First-principles data

Formula & Symmetry & System & lab value & Method & Remark & Result \\
\hline
TiZrHf$_2$O$_8$ & Cm, #8 & under an applied pressure of 4 GPa & - & PBEsol & - & directionally averaged hole effective mass (harmonic mean) 2.683 m₀ \\
SrCa2F6 & I4/mmm & +2% biaxial strain in the (001) plane & - & LDA & - & directionally averaged hole effective mass (harmonic mean) 1.820 m₀; ΔE vs. the undeformed cell 6.094 meV per atom; average in-plane stress (tensile positive) 3.546 GPa \\
MoHfN$_2$ & P-6m2, #187 & - & - & PBEsol & - & length of lattice vector a 2.978 angstrom; c-axis lattice parameter 5.515 angstrom; ρ 11.86 g cm⁻³; nearest-neighbor distance averaged over all atoms 2.180 angstrom; min. Hf–1NN distance 2.253 angstrom; maximum first-shell bond length around hafnium 2.253 angstrom \\
AlCuCl$_4$ & P2/m, #10 & uniaxial strain ∥ [100]: -2.4% & - & PBE+D3(BJ) & - & maximum first-shell bond length around copper 2.610 angstrom; mean lateral strain ε$_{lat}$ 0.126 % \\
TiOF2 & P4/mmm & - & - & r²SCAN & - & computed direct gap E$_g$,dir 2.635 eV \\
chalcopyrite GaCuS$_2$ & I-42d, #122 & initial space group Cc & - & PBE & - & lowest zone-center optical phonon frequency (negative if imaginary) 76.60 cm-1 \\
SnOsSe & Pmn2$_1$, #31 & lattice fixed to that of OsSnS & - & PBEsol & - & computed direct gap E$_g$,dir 0.950 eV \\
AsCoO$_3$ & P4mm, #99 & under an applied pressure of 5 GPa & - & PBEsol & - & length of lattice vector a 3.559 angstrom; c-axis lattice parameter 3.948 angstrom; ρ 6.037 g cm⁻³; nearest-neighbor distance averaged over all atoms 1.876 angstrom; average distance from the As site to its 8 nearest neighbors 2.355 angstrom \\
Zr2W & Cmmm & - & - & r²SCAN & - & D(E) averaged from about 0.2 eV below to about 0.2 eV above E$_F$ 1.248 states/eV per atom \\
IrMgBa$_2$O$_6$ & Fm-3m, #225 & - & - & PBE & doubtful & D(E) averaged from about 0.2 eV below to about 0.2 eV above E$_F$ 0.222 states/eV per atom; spin polarization near the Fermi level 25.17 % \\
high quartz (SiO$_2$) & - & +1% strain along the [0001] axis, no transverse cell relaxation & unstrained SiO2 (phase not stated): band gap = 9.0 eV (300 K) & GLLB-SC & - & computed energy band gap 9.51 eV \\
SnSSe & - & sheet, both in-plane lattice constants changed by -1.6% & - & HSE06 & - & computed energy band gap 1.61 eV \\